Simulation summary

- vacancy-compensated Be-doped Pca2₁ Hf0.5Zr0.5O2, Be on 3.12% of cation sites and vacancies on 1.56% of O sites, stress-free boundary conditions, one quasirandom Zr16Hf15BeO63 simulation cell, whole-cell polarization switching that swaps polar and spacer layers: r²SCAN+rVV10 (remark: not checked against measurements) energy difference between the reversed and initial states at fixed dopant positions 4.1 meV per formula unit, c-axis spontaneous polarization, half the polarization change on switching 47.5 μC/cm2
- vacancy-compensated Sc-doped Pca2₁ ZrO2, Sc on 6.25% of cation sites and vacancies on 1.56% of O sites, Zr30Sc2O63 SQS (one configuration), (001) film strained biaxially by +1%, collective polarization reversal with role reversal of polar and spacer layers: DFT-r2SCAN (remark: not checked against measurements) energy difference between the reversed and initial states at fixed dopant positions 9.3 meV per formula unit, c-axis spontaneous polarization, half the polarization change on switching 43.5 μC/cm2
- V-doped polar orthorhombic (Pca2_1) Hf0.5Zr0.5O2 with V on 12.5% of the cation sites and compensating vacancies on 3.12% of the cation sites, stress-free boundary conditions, one quasirandom Zr14Hf13V4O64 simulation cell, whole-cell polarization switching that swaps polar and spacer layers: DFT (LDA) (remark: not checked against measurements) energy difference between the reversed and initial states at fixed dopant positions 28.9 meV per formula unit, c-axis spontaneous polarization, half the polarization change on switching 49.1 μC/cm2
- polar orthorhombic Hf0.5Zr0.5O2 (space group 29) with a cation-site Ti fraction of 6.25%, Hf15Zr15Ti2O64 SQS (one configuration), (111) film strained biaxially by +1%, collective polarization reversal with role reversal of polar and spacer layers: DFT-PBEsol (remark: not checked against measurements) energy difference between the reversed and initial states at fixed dopant positions -0.1 meV per formula unit, c-axis spontaneous polarization, half the polarization change on switching 50.3 μC/cm2
- Y,Nb-codoped polar orthorhombic HfO2 (Pca2₁) with 3.12% Y and 3.12% Nb on the cation sites, stress-free boundary conditions, one quasirandom Hf30YNbO64 simulation cell, whole-cell polarization switching that swaps polar and spacer layers: DFT-r2SCAN (remark: not checked against measurements) energy difference between the reversed and initial states at fixed dopant positions 0.5 meV per formula unit, c-axis spontaneous polarization, half the polarization change on switching 51.8 μC/cm2
- polar o-HfO2 co-doped with cation-site Y (3.12%) and anion-site F (1.56%), stress-free boundary conditions, one quasirandom Hf31YO63F simulation cell, whole-cell polarization switching that swaps polar and spacer layers: DFT-r2SCAN (remark: not checked against measurements) energy difference between the reversed and initial states at fixed dopant positions 15.7 meV per formula unit, c-axis spontaneous polarization, half the polarization change on switching 50.7 μC/cm2
- Al,Ta-codoped polar orthorhombic Hf0.5Zr0.5O2 (Pca2₁) with 6.25% Al and 6.25% Ta on the cation sites, stress-free boundary conditions, one quasirandom Hf14Zr14Al2Ta2O64 simulation cell, whole-cell polarization switching that swaps polar and spacer layers: DFT (LDA) (remark: not checked against measurements) energy difference between the reversed and initial states at fixed dopant positions 9.5 meV per formula unit, c-axis spontaneous polarization, half the polarization change on switching 52.3 μC/cm2
- polar orthorhombic (Pca21) HfO2 with Al on 6.25% of the cation sites and compensating vacancies on 1.56% of the O sites, (111) film at -1% biaxial strain, one quasi-random Hf30Al2O63 cell, uniform polarization reversal with the polar and spacer layers swapping roles: DFT-PBEsol (remark: not checked against measurements) energy difference between the reversed and initial states at fixed dopant positions 16.9 meV per formula unit, c-axis spontaneous polarization, half the polarization change on switching 44.8 μC/cm2
- vacancy-compensated Sc-doped Pca2₁ Hf0.5Zr0.5O2, Sc on 6.25% of cation sites and vacancies on 1.56% of O sites, Hf15Zr15Sc2O63 SQS (one configuration), (001) film strained biaxially by +3%, collective polarization reversal with role reversal of polar and spacer layers: DFT (LDA) (remark: not checked against measurements) energy difference between the reversed and initial states at fixed dopant positions 4.9 meV per formula unit, c-axis spontaneous polarization, half the polarization change on switching 43.2 μC/cm2
- polar orthorhombic (Pca21) Hf0.5Zr0.5O2 with Sc on 12.5% of the cation sites and Ta on 12.5% of the cation sites, stress-free, one quasi-random Hf12Zr12Sc4Ta4O64 cell, uniform polarization reversal with the polar and spacer layers swapping roles: DFT (LDA) (remark: not checked against measurements) energy difference between the reversed and initial states at fixed dopant positions 1.0 meV per formula unit, c-axis spontaneous polarization, half the polarization change on switching 57.5 μC/cm2
- polar orthorhombic (Pca21) ZrO2 with Ti on 9.38% of the cation sites, stress-free, one quasi-random Zr29Ti3O64 cell, uniform polarization reversal with the polar and spacer layers swapping roles: DFT-r2SCAN (remark: not checked against measurements) energy difference between the reversed and initial states at fixed dopant positions 0.1 meV per formula unit, c-axis spontaneous polarization, half the polarization change on switching 44.3 μC/cm2
- polar orthorhombic (Pca21) Hf0.5Zr0.5O2 with Y on 6.25% of the cation sites and compensating vacancies on 1.56% of the O sites, (001) film at +1% biaxial strain, one quasi-random Hf15Zr15Y2O63 cell, uniform polarization reversal through the tetragonal structure: DFT-r2SCAN (remark: not checked against measurements; the tetragonal structure is no minimum here, so the path may pass by others) energy difference between the reversed and initial states at fixed dopant positions 15.4 meV per formula unit, c-axis spontaneous polarization, half the polarization change on switching 43.5 μC/cm2
- polar orthorhombic Hf0.5Zr0.5O2 (space group 29) with a cation-site Ce fraction of 6.25%, Hf15Zr15Ce2O64 SQS (one configuration), (111) film strained biaxially by +1%, collective polarization reversal with role reversal of polar and spacer layers: DFT-PBEsol (remark: not checked against measurements) energy difference between the reversed and initial states at fixed dopant positions 0.0 meV per formula unit, c-axis spontaneous polarization, half the polarization change on switching 49.5 μC/cm2
- vacancy-compensated Ca-doped Pca2₁ ZrO2, Ca on 3.12% of cation sites and vacancies on 1.56% of O sites, Zr31CaO63 SQS (one configuration), (001) film strained biaxially by +3%, collective polarization reversal with role reversal of polar and spacer layers: DFT (LDA) (remark: not checked against measurements) energy difference between the reversed and initial states at fixed dopant positions 10.1 meV per formula unit, c-axis spontaneous polarization, half the polarization change on switching 42.5 μC/cm2
- vacancy-compensated Ni-doped Pca2₁ HfO2, Ni on 6.25% of cation sites and vacancies on 3.12% of O sites, stress-free boundary conditions, one quasirandom Hf30Ni2O62 simulation cell, whole-cell polarization switching that swaps polar and spacer layers: DFT (LDA) (remark: not checked against measurements) energy difference between the reversed and initial states at fixed dopant positions 39.3 meV per formula unit, c-axis spontaneous polarization, half the polarization change on switching 48.2 μC/cm2
- Y,Ta-codoped polar orthorhombic ZrO2 (Pca2₁) with 6.25% Y and 6.25% Ta on the cation sites, (001) film, 0% biaxial strain, Zr28Y2Ta2O64 SQS cell, homogeneous polarization switching via the tetragonal phase: DFT-r2SCAN (remark: not checked against measurements) energy difference between the reversed and initial states at fixed dopant positions -3.8 meV per formula unit, c-axis spontaneous polarization, half the polarization change on switching 50.7 μC/cm2
- Ce-doped polar orthorhombic (Pca2_1) HfO2 with Ce on 6.25% of cation sites, the dopants filling adjacent cation planes normal to the polar phase's c axis in turn, polar–spacer layer exchange pathway, uniform ferroelectric switching in a Hf30Ce2O64 supercell at zero stress: DFT (LDA) (remark: not checked against measurements) energy difference between the reversed and initial states at fixed dopant positions -1.0 meV per formula unit, c-axis spontaneous polarization, half the polarization change on switching 54.0 μC/cm2
- polar orthorhombic HfO2 (space group 29) with a cation-site Ce fraction of 12.5%, stress-free boundary conditions, one quasirandom Hf28Ce4O64 simulation cell, whole-cell polarization switching that swaps polar and spacer layers: DFT-PBEsol (remark: not checked against measurements) energy difference between the reversed and initial states at fixed dopant positions 5.6 meV per formula unit, c-axis spontaneous polarization, half the polarization change on switching 48.7 μC/cm2
- vacancy-compensated Sr-doped Pca2₁ HfO2, Sr on 6.25% of cation sites and vacancies on 3.12% of O sites, σ = 0, Hf30Sr2O62 SQS (one configuration), homogeneous P reversal through P4_2/nmc: DFT-r2SCAN (remark: not checked against measurements; the tetragonal structure is distorted) energy difference between the reversed and initial states at fixed dopant positions 67.5 meV per formula unit, c-axis spontaneous polarization, half the polarization change on switching 39.6 μC/cm2
- polar o-Hf0.5Zr0.5O2 co-doped with cation-site Al (3.12%) and anion-site F (1.56%), stress-free boundary conditions, one quasirandom Zr16Hf15AlO63F simulation cell, whole-cell polarization switching that swaps polar and spacer layers: DFT-PBEsol (remark: not checked against measurements) energy difference between the reversed and initial states at fixed dopant positions 15.2 meV per formula unit, c-axis spontaneous polarization, half the polarization change on switching 50.4 μC/cm2
- Lu,Ta-codoped polar orthorhombic Hf0.5Zr0.5O2 (Pca2₁) with 6.25% Lu and 6.25% Ta on the cation sites, stress-free boundary conditions, one quasirandom Hf14Zr14Lu2Ta2O64 simulation cell, whole-cell polarization switching that swaps polar and spacer layers: DFT (LDA) (remark: not checked against measurements) energy difference between the reversed and initial states at fixed dopant positions -1.6 meV per formula unit, c-axis spontaneous polarization, half the polarization change on switching 56.6 μC/cm2
- vacancy-compensated Mg-doped Pca2₁ HfO2, Mg on 6.25% of cation sites and vacancies on 3.12% of O sites, stress-free boundary conditions, one quasirandom Hf30Mg2O62 simulation cell, whole-cell polarization switching that swaps polar and spacer layers: r²SCAN+rVV10 (remark: not checked against measurements) energy difference between the reversed and initial states at fixed dopant positions 36.3 meV per formula unit, c-axis spontaneous polarization, half the polarization change on switching 46.6 μC/cm2
- wurtzite Al0.67Sc0.33N with Zn on 4.17% of the cation sites and Ti on 4.17% of the cation sites, stress-free, one quasi-random Al28Sc16Ti2Zn2N48 cell, uniform polarization reversal through the layered hexagonal structure: r²SCAN+rVV10 (remark: not checked against measurements) energy difference between the reversed and initial states at fixed dopant positions 7.4 meV per formula unit, c-axis spontaneous polarization, half the polarization change on switching 108.1 μC/cm2
- vacancy-compensated Sr-doped Pca2₁ HfO2, Sr on 3.12% of cation sites and vacancies on 1.56% of O sites, Hf31SrO63 SQS (one configuration), (111) film strained biaxially by +2%, collective polarization reversal with role reversal of polar and spacer layers: DFT-r2SCAN (remark: not checked against measurements) energy difference between the reversed and initial states at fixed dopant positions 11.2 meV per formula unit, c-axis spontaneous polarization, half the polarization change on switching 42.8 μC/cm2